Calculations on the gas-phase ion-pair formation e⁻ + SnMe3Et → SnMe2Et⁺ + CH3⁻ + e⁻ with B2GP-PLYP-D3(BJ)//ωB97X-D3(BJ) (remark: not checked against measurements) yield a thermochemical threshold at 0 K of 9.18 eV. With r2SCAN on HSE06 geometries, we obtain for Oᵢ–Oᵢ in ordered Hf₀.₅Zr₀.₅O₂ [Pc] (polar orthorhombic phase, Hf and Zr in alternate (001) planes, charge +1, spin 1/2, about C1 symmetry, nucleus: O with 1 O at 1.32 Å, 2 Hf at 2.15 to 2.20 Å and 1 Zr at 2.82 Å, part of the defect, 1.32 Å from the atom with the most spin) (remark: this charge is never the stable one) an e²qQ/h for ¹⁷O of -15.1 MHz and a net spin within the atom's Voronoi cell of 0.278 electrons. Calculations on an O atom (bonded to 2 In and 1 Ga at 1.82 to 2.29 Å) in amorphous In-Ga-Zn-O (In:Ga:Zn = 2:1:3) (defect-free, quenched sample 2) with HSE06 on r2SCAN geometries (remark: such values missed their lab check; a learned potential made the glass) yield a ¹⁷O C_Q of 5.28 MHz. Calculations on bilayer ZrSe₂ (antiparallel, AbC AcB stacking) (sites lettered from the bottom, anions in capitals, in an applied vertical field D/ε0, positive upward, atoms held fixed, steps are vacuum above minus below, without the applied field's own drop) with r2SCAN+rVV10 (remark: not checked against measurements) yield an electrostatic potential difference at 2 V/nm (above minus below, excluding the applied field's own drop) of 2131.8 mV. Calculations on the reaction RuO2(OH)(μ-O)* + H2 → RuHO(OH)2(μ-O)* on methylated amorphous SiO2 (a model of SiOCH), with 2.8 Si-CH3 and 1.4 OH per nm², carrying the product of C-H* + RuO4 → C-(RuO4·H)* (1.45 nm² cell, gas at 10 Pa) with transition-state theory on HSE06-D3(BJ)//r2SCAN+rVV10 (remark: not checked against measurements; one patch of a glass that a learned potential made; the slab may have a lower form) yield an Arrhenius activation energy of the reaction from the adsorbed state at 250 °C of 1.21 eV, a log10(k/s⁻¹) from the adsorbed state at 250 °C of -1.0, a common logarithm of the rate coefficient for the reverse process (per second) at 250 °C of -6.5 and a base-10 logarithm of the per-site forward rate in s⁻¹ at 250 °C, assuming no reverse reaction of -9.0. Calculations on the gas-phase dissociative ionization e⁻ + Ru(NMe2)3 → Ru(NMe2)2⁺ + NMe2 + 2 e⁻ with r2SCAN-D4//ωB97X-D3(BJ) (remark: not checked against measurements) yield a thermochemical threshold at 0 K of 9.17 eV. Calculations on Pt5AgSi [P4/mmm] with RPBE + Boltzmann transport (remark: the same calculation in r2SCAN missed its lab check) yield a phonon-limited electrical resistivity along a at 373 K of 17.9 uOhm cm, a ρ_ph along the c axis at 373 K of 22.4 uOhm cm and a ρ_ph,avg at 373 K (average over directions) of 19.2 uOhm cm. Calculations on the aqueous cleavage of the In-O bond of In(OH)2(H2O)-OSi(OH)3 (a cluster model of a silicate of In) by OH⁻ (3 further explicit waters, etchant at 1 mol/L, hydrolysis) with PBE0-D3(BJ)/SMD//B3LYP-D4 (remark: this method missed its lab check; the change with temperature is unreliable; the metal has fewer neighbors than in many solids, so may react far more easily than its film; the metal may hold too few waters; ωB97M-V's barriers on metals are below measured ones; forms with a further bridge, which can be much lower, were left out) yield a decadic logarithm of the Eyring–Polanyi rate per bond in s⁻¹ at 80 °C with etchant at 1 mol dm⁻³ of 10.0. Calculations on a Zn atom (bonded to 5 O; to 4 O without the defect; 3.64 Å from the defect) at an O vacancy holding one H (charge +1; as H on metal; the missing O was bonded to 2 In and 2 Zn; nearest metals Zn at 1.8 Å, In at 2.2 Å, In at 2.4 Å, Zn at 2.6 Å and Zn at 3.0 Å) in amorphous In-Zn oxide (In:Zn = 1:3) with LAK on r2SCAN geometries (remark: such values missed their lab check; a learned potential made the glass) yield a C_Q (e²qQ/h) of ⁶⁷Zn of -18.8 MHz. With r2SCAN+rVV10, we obtain for a freestanding (111)-oriented monoclinic HfO₂ (P21/c) thin film with a thickness of 2 cation layers (bare) (remark: not checked against measurements) a surface energy per unit area (mean of both faces) of 1.68 J m⁻², a relative energy ΔE referenced to monoclinic P21/c bulk of 1275.4 meV per cation and an absolute value of the vacuum-level discontinuity across the film of 0.00 eV. Calculations on Ru(C6H6)(chd) adsorbed on Ru(10-15) (chd: 1,3-cyclohexadiene) with detailed balance with unit sticking on optB88-vdW//rev-vdW-DF2 (remark: the same calculation in rev-vdW-DF2 missed its lab check on binding energies; some starts fell apart, so it may be short-lived) yield a log10(k_d/s⁻¹) for desorption at 200 °C of -22.8, a log10(k_d/s⁻¹) for desorption at 300 °C of -15.6 and a log10(k_d/s⁻¹) for desorption at 400 °C of -10.6. With PBEsol on r2SCAN+rVV10 geometries, we obtain for perovskite SrTiO₃:In,Ta (1 In_Ti + 1 Ta_Ti per 4 f.u.) (lowest arrangement found, stress-free, space group P1, pseudocubic axes a ≤ b ≤ c) (remark: not checked against measurements) a ⟨Z*_aa⟩ of Sr of 2.51 e, an average Z*_bb(Sr) of 2.53 e, an average Born effective charge of Sr along the c axis of 2.61 e, a ⟨Z*_aa⟩ of Ti of 6.43 e, an average Z*_bb(Ti) of 6.45 e and an average Born effective charge of Ti along the c axis of 5.96 e.